According to DFT-r2SCAN, C2 Ca2 Rh1 (space group P-3m1, no. 164) has an interband ε2 (3 eV) of 5.0 and an interband ε2 (5 eV) of 4.3.

At the DFT-r2SCAN level, Au6 Ga3 La2 (space group R-3c, no. 167) shows an interband ε2 (0.5 eV) of 98, an interband ε2 (0.75 eV) of 62, an interband ε2 (1 eV) of 44, an interband ε2 (1.25 eV) of 30, an interband ε2 (1.5 eV) of 27 and an interband ε2 (2 eV) of 20.

According to DFT-r2SCAN, Ca2AgNiN2 (space group Pmmm) has an interband ε2 (0.5 eV) of 0.11, an interband ε2 (0.75 eV) of 0.28, an interband ε2 (1 eV) of 1.9, an interband ε2 (1.25 eV) of 2.4, an interband ε2 (1.5 eV) of 2.7 and an interband ε2 (2 eV) of 4.4.

At the DFT-r2SCAN level, LaRhZnIn3 (space group Pmma) shows an interband ε2 (0.5 eV) of 22, an interband ε2 (0.75 eV) of 19, an interband ε2 (1 eV) of 16, an interband ε2 (1.25 eV) of 27, an interband ε2 (1.5 eV) of 32 and an interband ε2 (2 eV) of 28.

At the DFT-r2SCAN level, La3 Pd4 Zn7 (space group C2/m, no. 12) shows an interband ε2 (3 eV) of 9.8 and an interband ε2 (5 eV) of 6.2.

At the DFT-r2SCAN level, Pd5 Ru1 Y6 (space group Cmmm, no. 65) shows an interband ε2 (3 eV) of 6.9 and an interband ε2 (5 eV) of 9.2.

According to DFT-r2SCAN, Mg2 Sn2 Y1 (space group P4/mmm, no. 123) has an interband ε2 (0.5 eV) of 47, an interband ε2 (0.75 eV) of 35, an interband ε2 (1 eV) of 21, an interband ε2 (1.25 eV) of 18, an interband ε2 (1.5 eV) of 22 and an interband ε2 (2 eV) of 21.

According to DFT-r2SCAN, Nb1 Ti1 Zr2 (space group Fm-3m, no. 225) has an interband ε2 (3 eV) of 15 and an interband ε2 (5 eV) of 13.

According to DFT-r2SCAN, Cu1 Sb2 Zn1 (space group P-3m1, no. 164) has an interband ε2 (0.5 eV) of 46, an interband ε2 (0.75 eV) of 68, an interband ε2 (1 eV) of 46, an interband ε2 (1.25 eV) of 23, an interband ε2 (1.5 eV) of 18 and an interband ε2 (2 eV) of 14.

At the r2SCAN+rVV10 level, Al1 Ca2 Pt1 (space group R3m, no. 160) shows an interband ε2 (3 eV) of 2.7 and an interband ε2 (5 eV) of 4.2.

At the DFT-r2SCAN level, Ag3 Ga6 Zn1 (space group P-3m1, no. 164) shows an interband ε2 (0.5 eV) of 156, an interband ε2 (0.75 eV) of 89, an interband ε2 (1 eV) of 75, an interband ε2 (1.25 eV) of 55, an interband ε2 (1.5 eV) of 34 and an interband ε2 (2 eV) of 23.

At the r2SCAN+rVV10 level, Bi1 Ca2 Sn1 (space group P4/mmm, no. 123) shows an interband ε2 (0.5 eV) of 21, an interband ε2 (0.75 eV) of 15, an interband ε2 (1 eV) of 6.2, an interband ε2 (1.25 eV) of 3.6, an interband ε2 (1.5 eV) of 4.4 and an interband ε2 (2 eV) of 5.0.